DFT results

Within r2SCAN + SOC, PbSnCl6 (R-3) is found to have a valence-band spin splitting of 0.00 meV, a valence-band linear Rashba/Dresselhaus spin-splitting coefficient of 0.00 eV Å, an energy separation of the spin-split conduction bands of 0.00 meV and a k-linear conduction-band spin-splitting coefficient of 0.00 eV Å.

Within r2SCAN + SOC, PdSnS4 (P2/m, monoclinic) is found to have a valence-band spin splitting of 0.00 meV, a valence-band linear Rashba/Dresselhaus spin-splitting coefficient of 0.00 eV Å, an energy separation of the spin-split conduction bands of 0.00 meV and a k-linear conduction-band spin-splitting coefficient of 0.00 eV Å.

CsNa3Hg4F12 (Im-3, cubic) was studied in r2SCAN + SOC, where its valence-band spin splitting equals 0.00 meV, its valence-band linear Rashba/Dresselhaus spin-splitting coefficient equals 0.00 eV Å, its energy separation of the spin-split conduction bands equals 0.00 meV and its k-linear conduction-band spin-splitting coefficient equals 0.00 eV Å.

C24H32O5 (P1) was studied in r2SCAN + SOC, where its valence-band spin splitting equals 0.00 meV and its energy separation of the spin-split conduction bands equals 0.00 meV.

Na4IrSbO6 (C2) was studied in r2SCAN + SOC, where its valence-band spin splitting equals 190 meV and its energy separation of the spin-split conduction bands equals 0.00 meV.

Within r2SCAN + SOC, Tl2TiI4Br2 (C2/m) is found to have a valence-band spin splitting of 0.00 meV, a valence-band linear Rashba/Dresselhaus spin-splitting coefficient of 0.00 eV Å, an energy separation of the spin-split conduction bands of 0.00 meV and a k-linear conduction-band spin-splitting coefficient of 0.00 eV Å.

Within r2SCAN + SOC, B2CS (I-42d, tetragonal) is found to have a valence-band spin splitting of 0.00 meV and an energy separation of the spin-split conduction bands of 0.00 meV.

Within r2SCAN + SOC, Tl3SrCd2F9 (P-3m1, trigonal) is found to have a valence-band spin splitting of 0.00 meV, a valence-band linear Rashba/Dresselhaus spin-splitting coefficient of 0.00 eV Å, an energy separation of the spin-split conduction bands of 0.00 meV and a k-linear conduction-band spin-splitting coefficient of 0.00 eV Å.

CaYIO6 (P-31c, trigonal) was studied in r2SCAN + SOC, where its valence-band spin splitting equals 0.00 meV, its valence-band linear Rashba/Dresselhaus spin-splitting coefficient equals 0.00 eV Å, its energy separation of the spin-split conduction bands equals 0.00 meV and its k-linear conduction-band spin-splitting coefficient equals 0.00 eV Å.

Mg2GaSbN4 (Pmn21, orthorhombic) was studied in r2SCAN + SOC, where its valence-band spin splitting equals 1 meV and its energy separation of the spin-split conduction bands equals 0.00 meV.

Within r2SCAN + SOC, CsRb3Mg2Sn2 (Pm, monoclinic) is found to have a valence-band spin splitting of 0.00 meV, an energy separation of the spin-split conduction bands of 4 meV and a k-linear conduction-band spin-splitting coefficient of 0.27 eV Å.

Na6CaO4 (P63mc, hexagonal) was studied in r2SCAN + SOC, where its valence-band spin splitting equals 0.00 meV and its energy separation of the spin-split conduction bands equals 0.00 meV.

Li2TlTaS4 (I-42m, tetragonal) was studied in r2SCAN + SOC, where its valence-band spin splitting equals 0.00 meV, its valence-band linear Rashba/Dresselhaus spin-splitting coefficient equals 0.06 eV Å, its energy separation of the spin-split conduction bands equals 41 meV and its k-linear conduction-band spin-splitting coefficient equals 0.29 eV Å.

Within r2SCAN + SOC, C4H12N4O7Zn (P-1, triclinic) is found to have a valence-band spin splitting of 0.00 meV, a valence-band linear Rashba/Dresselhaus spin-splitting coefficient of 0.00 eV Å, an energy separation of the spin-split conduction bands of 0.00 meV and a k-linear conduction-band spin-splitting coefficient of 0.00 eV Å.

Within r2SCAN + SOC, Ba2(CN2)ICl (Cm, monoclinic) is found to have a valence-band spin splitting of 7 meV, a valence-band linear Rashba/Dresselhaus spin-splitting coefficient of 0.09 eV Å and an energy separation of the spin-split conduction bands of 0.00 meV.

Within r2SCAN + SOC, BaSn2O3 (Imma, orthorhombic) is found to have a valence-band spin splitting of 0.00 meV, a valence-band linear Rashba/Dresselhaus spin-splitting coefficient of 0.00 eV Å, an energy separation of the spin-split conduction bands of 0.00 meV and a k-linear conduction-band spin-splitting coefficient of 0.00 eV Å.

Within r2SCAN + SOC, Tl2BaNb2O7 (C2/m, monoclinic) is found to have a valence-band spin splitting of 0.00 meV, a valence-band linear Rashba/Dresselhaus spin-splitting coefficient of 0.00 eV Å, an energy separation of the spin-split conduction bands of 0.00 meV and a k-linear conduction-band spin-splitting coefficient of 0.00 eV Å.

Within r2SCAN + SOC, CaZnOSe (Cmc21) is found to have a valence-band spin splitting of 0.00 meV, a valence-band linear Rashba/Dresselhaus spin-splitting coefficient of 0.11 eV Å, an energy separation of the spin-split conduction bands of 0.00 meV and a k-linear conduction-band spin-splitting coefficient of 0.06 eV Å.

CsAg2Br2F (P21/m, monoclinic) was studied in r2SCAN + SOC, where its valence-band spin splitting equals 0.00 meV, its valence-band linear Rashba/Dresselhaus spin-splitting coefficient equals 0.00 eV Å, its energy separation of the spin-split conduction bands equals 0.00 meV and its k-linear conduction-band spin-splitting coefficient equals 0.00 eV Å.

ZnBe3O4 (I-42m, tetragonal) was studied in r2SCAN + SOC, where its valence-band spin splitting equals 0.00 meV and its energy separation of the spin-split conduction bands equals 0.00 meV.

LaSc3Se6 (P21/m, monoclinic) was studied in r2SCAN + SOC, where its valence-band spin splitting equals 0.00 meV, its valence-band linear Rashba/Dresselhaus spin-splitting coefficient equals 0.00 eV Å, its energy separation of the spin-split conduction bands equals 0.00 meV and its k-linear conduction-band spin-splitting coefficient equals 0.00 eV Å.

CsGeClF2 (P21/m, monoclinic) was studied in r2SCAN + SOC, where its valence-band spin splitting equals 0.00 meV, its valence-band linear Rashba/Dresselhaus spin-splitting coefficient equals 0.00 eV Å, its energy separation of the spin-split conduction bands equals 0.00 meV and its k-linear conduction-band spin-splitting coefficient equals 0.00 eV Å.

Within r2SCAN + SOC, NaCa2TcH6 (Fm-3m, cubic) is found to have a valence-band spin splitting of 0.00 meV, a valence-band linear Rashba/Dresselhaus spin-splitting coefficient of 0.00 eV Å, an energy separation of the spin-split conduction bands of 0.00 meV and a k-linear conduction-band spin-splitting coefficient of 0.00 eV Å.

Cs2K2Au2O (C2/m) was studied in r2SCAN + SOC, where its valence-band spin splitting equals 0.00 meV, its valence-band linear Rashba/Dresselhaus spin-splitting coefficient equals 0.00 eV Å, its energy separation of the spin-split conduction bands equals 0.00 meV and its k-linear conduction-band spin-splitting coefficient equals 0.00 eV Å.